Computed values

Calculations on OsAl(110) surface in Pm-3m, cubic with DFT-r2SCAN yield a WF of 4.90 eV. With r2SCAN+rVV10, we obtain for TiV2C(110) surface in P4/nmm, tetragonal a WF of 4.50 eV. As measured, ThTe3 (P21/m) has a density of 7.4 g/cm³ (monoclinic, pycnometric). With r2SCAN+rVV10, we obtain for ThTe3 (thorium tritelluride) in P21/m, monoclinic a mass per unit volume of 7.15 g/cc, an E_hull (compound itself excluded from the hull) of -24 meV per atom and an E_coh per atom of 4.63 eV/atom. With the learned potential PET-MAD (on structures that it relaxed and DFT didn't), we obtain for clinobarylite (BaBe2Si2O7) (ion: Li, by: interstitial) a ML-potential diffusion barrier for interstitial Li of 0.81 eV and an E_m (Li_i, 3D, MLIP) of 0.97 eV. With DFT-r2SCAN, we obtain for the (0001) surface of Hf2S in P63/mmc a WF of 4.93 eV. With r2SCAN+rVV10, we obtain for Sr2SiSe4 in P21, monoclinic (remark: without LO-TO splitting) a highest phonon wavenumber at q = 0 (without LO–TO splitting) of 440 cm-1. With DFT-r2SCAN, we obtain for GaN: GaN with 2 C and 1 Si added, and 1 Ga and 1 N removed, in charge state +2, structure 0b7c1b a relative energy (starting structure = 0) of -1.69 eV. With r2SCAN+rVV10, we obtain for MnICl in Pmmn, orthorhombic a layer exfoliation energy of 9.7 meV/Å^2.